First-principles data

amorphous indium-gallium oxide (1:2 In:Ga), O atom (bonded to 2 In and 2 Ga at 1.91 to 2.48 Å), defect-free, quenched sample 4 by r2SCAN (remark: such values missed their lab check; a learned potential made the glass) => ¹⁷O quadrupolar coupling constant C_Q 3.33 MHz, quadrupole asymmetry parameter η 0.52
ring ligand loss from adsorbed Ni(cyclo[CCHCHCHCH])(CH₂CHCH₂) to give Ni(CH₂CHCH₂)* and cyclo[CCHCHCHCH]* on the Al termination of NiAl(100) by optB88-vdW//rev-vdW-DF2 (remark: the same calculation in rev-vdW-DF2 missed its lab check; an adsorbate's ring lies on the surface, and has nearly left its metal; the saddle has no imaginary mode on a rigid slab; close to its periodic image, so may depend on the cell's size) => intrinsic activation energy of the surface step, from the adsorbed reactant 0.42 eV